AgPdAl<sub>2</sub> [Fm-3m, No. 225], (110)-oriented surface, 11.1 Å thick layer by LDA (remark: doubtful: it includes the strain energy of another functional's geometry) -> surface energy 1.22 J/m2
Ga<sub>2</sub>S<sub>3</sub> [Imm2, No. 44], (110)-oriented surface, 13.7 Å thick layer by GGA-PBE (remark: doubtful: it includes the strain energy of another functional's geometry) -> surface energy 0.35 J/m2
NbP [I41md], (110) surface, 7.0 Å film by GGA-PBEsol -> surface energy 2.51 J/m2
Ta3N5 [Cmcm], (001) surface, 10.3 Å film by r²SCAN (remark: doubtful: it includes the strain energy of another functional's geometry) -> surface energy 1.86 J/m2
Li<sub>2</sub>Bi<sub>2</sub>Se<sub>3</sub>S [Imm2, No. 44], (100)-oriented surface, 11.2 Å thick layer by PET-OMAD-S (machine-learned potential) -> surface energy 0.18 J/m2
Nb4Ta2C3 [C2/m], (100) surface, 8.1 Å film by r²SCAN -> surface energy 3.74 J/m2
In2GaAl2Sb5 [Imm2], (100) surface, 6.8 Å film by GGA-PBE -> surface energy 0.45 J/m2
CoNiB<sub>2</sub> [Amm2, No. 38], (010)-oriented surface, 5.7 Å thick layer by GGA-PBE (remark: doubtful: it includes the strain energy of another functional's geometry) -> surface energy 2.84 J/m2
Pt<sub>2</sub>GeSi [Pmc2<sub>1</sub>, No. 26], (010)-oriented surface, 12.2 Å thick layer by GGA-PBEsol (remark: doubtful: it includes the strain energy of another functional's geometry) -> surface energy 2.03 J/m2
TiS<sub>2</sub> [Pca2<sub>1</sub>, No. 29], (100)-oriented surface, 12.2 Å thick layer by PET-MAD-S 1.6 (machine-learned potential) -> surface energy 0.78 J/m2
B20 NiSi [P2<sub>1</sub>3, No. 198], (001)-oriented surface, 11.2 Å thick layer by r2SCAN+rVV10 (remark: doubtful: it includes the strain energy of another functional's geometry) -> surface energy 1.18 J/m2
CaMg<sub>2</sub>Bi<sub>2</sub> [P-3m1, No. 164], (0001)-oriented surface, 7.6 Å thick layer by r²SCAN (remark: doubtful: it includes the strain energy of another functional's geometry) -> surface energy 0.55 J/m2